Calculated properties

Formula, Symmetry, System, Functional, Remark, Result
Ni2Si, Pnma, "Co migration by the vacancy mechanism, on Ni's site, paired with a vacancy of Ni, axes b < a < c", optB86b-vdW on r2SCAN geometries, not checked against measurements, solute–vacancy binding enthalpy at 0 K (positive when the pair is bound) 0.01 eV
product complex of the gas-phase reaction Hf(CH3)2Cp2 + SiH(NH2)3 → HfH(CH3)2Cp + Si(NH2)3(cyclo[CHCHCHCHCH]), -, singlet; second reactant: a molecular model of a hydride on nitride; surface modeled: silicon nitride, PW6B95-D3(BJ)//ωB97X-D3(BJ), not checked against measurements, enthalpy relative to the separated reactants at 298 K 86.4 kJ/mol
oxygen vacancy (V_O) close to the interface between amorphous La2O3 and amorphous SiO2, -, "z = 4.1 Å into a-La2O3 (z = 0 at interface 1), bonding neighbors: 4 La", hybrid DFT (HSE06), one site in one model; this method missed its lab check, "isotropic 139La hyperfine splitting constant of the atom bearing the most spin density, in the +1 charge state 387.5 MHz"
"precursor complex for gas-phase protolysis, AlH(CH3)2 + (CH3)2NNH2 → AlH(CH3N(CH3)NH)(CH3) + CH4", -, total electron spin 0, r2SCAN-D4//ωB97X-D3(BJ), not checked against measurements, enthalpy relative to the separated reactants at 298 K -122.2 kJ/mol
"hydroxylated bixbyite In2O3(111), with 3.4 bridging OH per nm²", -, "C atom (in C2H6Ga; bonded to 3 H and Ga; C-Ga 1.95 Å) of the adsorbed product of the step O-H* + GaMe3 → O-GaMe2* + CH4, coverage 0.56 per nm²", r2SCAN ΔSCF on r2SCAN+rVV10 geometries, not checked against measurements; the product may have lower forms, ΔEB(C 1s) relative to gas-phase TMGa (C bound to 3 H and Ga) -1.86 eV; ΔEi of the C 1s level w.r.t. C bonded to 3 H and Ga in gaseous GaMe3 -0.81 eV; ΔEFS for C 1s relative to C bonded to 3 H and Ga in gaseous GaMe3 -1.05 eV
a-GaZnO (Ga:Zn = 1:2), -, "Zn atom (bonded to 4 O; 2.86 Å from the defect) at interstitial H (charge -1; as H on metal; nearest metals Ga at 1.6 Å, Zn at 2.9 Å, Zn at 3.1 Å, Ga at 3.2 Å and Zn at 3.4 Å)", HSE06 on r2SCAN geometries, such values missed their lab check; a learned potential made the glass; usually not the lowest form at this charge, nuclear quadrupole coupling constant C_Q of ⁶⁷Zn 23.4 MHz
InAlP2 (P-4m2) with S on 1.56% of the P sites (3.4×10²⁰ cm⁻³), -, "ordered alloy, periodic array of neutral dopants, at the undoped r2SCAN lattice, no spin-orbit coupling", DFT (r2SCAN), not checked against measurements; the sampled k-points may miss some valleys, penetration of the Fermi level into the conduction band of the impurity-free host with as many electrons in a uniform positive background 0.182 eV
Ti(OiPr)4 adsorbed on bare rutile TiO2(110), -, "coverage 0.65 per nm², reacted: split into TiC9H21O3 (on O and Ti) and C3H7O (on Ti), 1 Ti-O bond opened", RPBE-D3//r2SCAN+rVV10, not checked against measurements; depends on the slab's thickness; other products may be lower, energy change on reactive adsorption of the gas-phase molecule (negative if exothermic) -2.82 eV